formula  symmetry  system  method  remark  formation energy [eV]
intermetallic Mg$_{3}$Ag$_{2}$Al$_{7}$  R$\bar{3}$m  neutral V$_{\mathrm{Mg}}$ defect (20-fold site), 48 atoms per supercell, pure elements as reference  TPSS  doubtful: it includes the strain energy of another functional's geometry  1.28
YCuMnGe$_{2}$ (yttrium copper manganese germanide)  I$\bar{4}$m2  neutral Ge$_{\mathrm{Cu}}$ defect, 25 atoms per supercell, pure elements as reference  r2SCAN  -  1.16
Ti2WGe2  P4/mbm  neutral Ti vacancy, 30-atom cell, from the pure elements  PET-MAD-S 1.6 (machine-learned potential)  -  2.46
LiO (lithium oxide)  P$\bar{6}$m2  neutral V$_{\mathrm{Li}}$ defect (site 2 of 2), 48-atom cell, O-rich growth conditions  optB86b-vdW  doubtful: it includes the strain energy of another functional's geometry  0.29
ScVF$_{6}$ (scandium vanadium fluoride)  Fm$\bar{3}$m  neutral Sc$_{\mathrm{i}}$ defect, 32 atoms per supercell, pure elements as reference  PBEsol  -  -0.80
intermetallic Sc$_{4}$PtIn$_{3}$  P4/mmm  neutral V$_{\mathrm{Sc}}$ defect (12-fold site), 32 atoms per supercell, pure elements as reference  TM  doubtful: it includes the strain energy of another functional's geometry  1.74
La$_{2}$Nb$_{2}$O$_{5}$S$_{2}$  I4/mmm  neutral V$_{\mathrm{Nb}}$ defect, 33 atoms per supercell, pure elements as reference  PBEsol  -  1.48
Zr$_{4}$Co$_{7}$Ge$_{6}$ (zirconium cobalt germanide)  Im$\bar{3}$m  neutral V$_{\mathrm{Ge}}$ defect, 34 atoms per supercell, pure elements as reference  PET-OMat-S (machine-learned potential)  -  2.75
Zn$_{2}$SnAs$_{3}$ (zinc tin arsenide)  Cc  neutral V$_{\mathrm{Sn}}$ defect, 36 atoms per supercell, pure elements as reference  SOGGA11  doubtful: it includes the strain energy of another functional's geometry  1.08
In$_{3}$Al$_{3}$P$_{5}$As  Pmm2  neutral As$_{\mathrm{P}}$ defect (site 4 of 5), 24 atoms per supercell, pure elements as reference  PBEsol  -  0.18
BaPdAgSb$_{2}$ (barium palladium silver antimonide)  P4/nmm  neutral V$_{\mathrm{Ba}}$ defect, 30 atoms per supercell, pure elements as reference  r2SCAN  -  4.29
Ti$_{6}$AuAs$_{2}$ (titanium gold arsenide)  P31m  neutral C$_{\mathrm{i}}$ defect, 27 atoms per supercell, pure elements as reference  PBEsol  -  0.86
W$_{2}$MoN$_{3}$ (tungsten molybdenum nitride)  P$\bar{6}$m2  neutral N$_{\mathrm{i}}$ defect, 24 atoms per supercell, pure elements as reference  r2SCAN  doubtful: it includes the strain energy of another functional's geometry  3.09
ZrSSe  Pnma  neutral F$_{\mathrm{i}}$ defect, 24 atoms per supercell, pure elements as reference  PBEsol  -  -2.45
Mg$_{3}$AlB$_{8}$ (magnesium aluminum boride)  P6/mmm  neutral V$_{\mathrm{Al}}$ defect, 48 atoms per supercell, pure elements as reference  PET-MAD-S 1.6 (machine-learned potential)  -  1.89
intermetallic Sr$_{2}$Au$_{4}$AgSn$_{3}$  P$\bar{4}$m2  neutral V$_{\mathrm{Au}}$ defect (site 1 of 3), 30 atoms per supercell, pure elements as reference  LDA  doubtful: it includes the strain energy of another functional's geometry  0.97
intermetallic V$_{8}$Zn  I4/mmm  neutral Vac$_{\mathrm{V}}$ defect (next to 13 V and 1 Zn), 27-atom cell, Zn-rich growth conditions  SOGGA11  doubtful: it includes the strain energy of another functional's geometry  1.81
CaLa$_{3}$Fe$_{4}$O$_{12}$ (calcium lanthanum iron oxide)  Pm  neutral V$_{\mathrm{O}}$ defect (site 1 of 8), 40 atoms per supercell, pure elements as reference  r2SCAN  -  3.53
half-Heusler LiAlSi  -  neutral Si$_{\mathrm{Al}}$ defect, 48 atoms per supercell, pure elements as reference  r2SCAN  -  1.36
Zr2PbO2  I4/mmm  neutral Zr-on-Pb antisite, 25-atom cell, from the pure elements  r2SCAN+rVV10  -  1.65
CsGaSe2  C2/c  neutral Ga vacancy, 32-atom cell, from the pure elements  PBEsol  -  3.48
intermetallic Mn$_{5}$Fe$_{3}$  Cmmm  neutral V$_{\mathrm{Fe}}$ defect (next to 4 Fe and 8 Mn), 32-atom cell, Mn-rich growth conditions  r2SCAN+rVV10  doubtful: it includes the strain energy of another functional's geometry  2.12
intermetallic CaLaPt$_{4}$  F$\bar{4}$3m  neutral V$_{\mathrm{Ca}}$ defect, 24 atoms per supercell, pure elements as reference  HSE06  doubtful: it includes the strain energy of another functional's geometry  1.63
Si$_{5}$C$_{3}$  P3m1  neutral V$_{\mathrm{C}}$ defect (site 2 of 3), 32-atom cell, Si-rich growth conditions  PBEsol  -  -1.26